First-principles data

fcc Ir Σ9 (221)[1-10] symmetrical tilt grain boundary containing Co, substitutional at Ir site, 1.13 solute atoms/nm² | PBEsol + Landauer transport (remark: the same calculation in r2SCAN missed its lab check on pure metals' clean boundaries; what a magnetic solute adds depends strongly on the functional; may not be converged) | RA_doped − RA_clean 0.034 fΩ m² | ASR (area-specific resistance) 0.644 fΩ m² | R̄ 56.0 % | Landauer conductance per unit area 0.8697 ×10¹⁵ S/m²
NiAl (CsCl-type) Σ9[1-10](221) STGB with Mo on Al sites, GB solute coverage = 1.35 atoms nm⁻² | LAK + Landauer transport (remark: the same calculation in r2SCAN missed its lab check on pure metals' clean boundaries; a lower structure may exist; may not be converged) | RA_doped − RA_clean 0.11 fΩ m² | ASR (area-specific resistance) 1.29 fΩ m² | R̄ 57.8 % | Landauer conductance per unit area 0.4469 ×10¹⁵ S/m²
Al at the [1-10]-tilt Σ3 (111) symmetric grain boundary in bcc W, substitutional at W site, 5.75 solute atoms/nm² | r²SCAN + Landauer transport (remark: this method missed its lab check on pure metals' clean boundaries; the solute changed the boundary's structure; may not be converged) | RA_doped − RA_clean 1.03 fΩ m² | ASR (area-specific resistance) 2.50 fΩ m² | R̄ 67.9 % | Landauer conductance per unit area 0.2710 ×10¹⁵ S/m²
Co substituting for Al at the Σ5 (310)[001] symmetric tilt grain boundary in θ-CuAl2, GB solute coverage = 1.1 atoms nm⁻² | r²SCAN + Landauer transport (remark: this method missed its lab check on pure metals' clean boundaries; may include another fault beside the boundary; may not be converged) | RA_doped − RA_clean 0.129 fΩ m² | ASR (area-specific resistance) 0.631 fΩ m² | R̄ 36.9 % | Landauer conductance per unit area 0.5843 ×10¹⁵ S/m²
fcc Rh Σ9 (221)[1-10] symmetrical tilt grain boundary containing Mn, substitutional at Rh site, 1.15 solute atoms/nm² | LDA + Landauer transport (remark: the same calculation in r2SCAN missed its lab check on pure metals' clean boundaries; what a magnetic solute adds depends strongly on the functional; may not be converged) | RA_doped − RA_clean 0.027 fΩ m² | ASR (area-specific resistance) 0.434 fΩ m² | R̄ 49.4 % | Landauer conductance per unit area 1.138 ×10¹⁵ S/m²
Ti solute at the fcc Al Σ3 (111)[1-10] STGB (coherent twin), substitutional at Al site, 2.89 solute atoms/nm² | LAK + Landauer transport (remark: the same calculation in r2SCAN missed its lab check on pure metals' clean boundaries; the solute hardly binds there; the solute's site lies off the boundary plane; may not be converged) | RA_doped − RA_clean 0.334 fΩ m² | ASR (area-specific resistance) 0.468 fΩ m² | R̄ 39.1 % | Landauer conductance per unit area 0.8354 ×10¹⁵ S/m²